Calculated properties

compound  symmetry  case  functional  remark  surface energy σ [J/m²]
(100)-oriented BaPtZn3 surface  #107  8.8 Å film  LDA  doubtful: it includes the strain energy of another functional's geometry  1.08
(11-20)-oriented Ca4La surface  #166  3.8 Å film  HSE  doubtful: it includes the strain energy of another functional's geometry  0.61
(111)-oriented Rb2TaCl6 surface  #225  5.7 Å film  PET-MAD-S 1.6 (machine-learned potential)  -  0.09
(010)-oriented Ta3Nb2VC6 surface  #12  4.7 Å film  GGA-PBEsol  -  3.70
(100)-oriented Cu2ZnO3 surface  #59  7.8 Å film  HSE  doubtful: it includes the strain energy of another functional's geometry  0.58
(101)-oriented ScNi2Cu4 surface  #139  7.4 Å film  r²SCAN  -  1.94
(11-20)-oriented HgSbAs surface  #160  9.7 Å film  HSE  doubtful: it includes the strain energy of another functional's geometry  0.03
(100)-oriented Ca2Pd2Cu surface  #71  8.5 Å film  WC  doubtful: it includes the strain energy of another functional's geometry  1.08
(110)-oriented MgScZrIr surface  #216  18.8 Å film  optB86b-vdW  doubtful: it includes the strain energy of another functional's geometry  1.10
NaO2Br  P21/c  (010) surface, 11.3 Å film  HSE  -  0.13
(100)-oriented Hf2Rh2Au surface  #127  3.7 Å film  GGA-PBEsol  -  1.97
(11-20)-oriented ordered InP0.25Sb0.75 surface  #160  6.7 Å film  r2SCAN+D3(BJ)  doubtful: it includes the strain energy of another functional's geometry  0.58
(100)-oriented TiFe2Co5 surface  #139  3.9 Å film  GGA-PBEsol  doubtful  2.55
(110)-oriented VRhNiZn surface  #99  5.7 Å film  GGA-PBEsol  -  2.31
(110)-oriented VRhSb surface  #216  8.5 Å film  GGA-PBEsol  -  1.41
LiAlSi2O6  C2/c  (001) surface, 9.8 Å film  GGA-PBEsol  -  1.47
(100)-oriented BaRhPtIn2 surface  #129  4.6 Å film  HISS+SOC  doubtful: it includes the strain energy of another functional's geometry  0.85
(001)-oriented TaNb5Ru6 surface  #71  12.6 Å film  r²SCAN  -  2.67
(10-10)-oriented AuNiBi2 surface  #164  15.0 Å film  LDA  doubtful: it includes the strain energy of another functional's geometry  0.77
Mg5In2Sn2  C2/m  (001) surface, 12.4 Å film  r²SCAN  -  0.60
(100)-oriented BeZnSn2As4 surface  #82  8.6 Å film  GGA-PBEsol  -  0.83
(100)-oriented HfWS4 surface  #4  5.6 Å film  GGA-PBEsol  -  0.03
(10-10)-oriented BaAg2Al surface  #166  7.9 Å film  HSE  doubtful: it includes the strain energy of another functional's geometry  0.82
V2MoGe6  C222  (001) surface, 13.2 Å film  r²SCAN  doubtful: it includes the strain energy of another functional's geometry  1.32
V5Cu  Cmmm  (010) surface, 6.0 Å film  MACE-MPA-0 (machine-learned potential)  -  2.56
(100)-oriented CoPt3Ni2 surface  #12  12.9 Å film  EAM (force field)  -  2.36
(001)-oriented ZrVGe surface  #139  7.2 Å film  PET-MAD-S 1.6 (machine-learned potential)  -  1.74
(101)-oriented Sc5Pd4Zn surface  #123  9.6 Å film  LDA  doubtful: it includes the strain energy of another functional's geometry  1.93
MgHfPt2Sb2  I-42d  (110) surface, 11.1 Å film  HISS  doubtful: it includes the strain energy of another functional's geometry  1.43
(010)-oriented CrPt5 surface  #65  11.7 Å film  PET-OMat-S (machine-learned potential)  -  1.74
(001)-oriented CoPt2 surface  #63  3.8 Å film  LDA  doubtful: it includes the strain energy of another functional's geometry  2.92
(100)-oriented Ba3Pt7Ga2 surface  #12  13.8 Å film  r²SCAN  -  1.03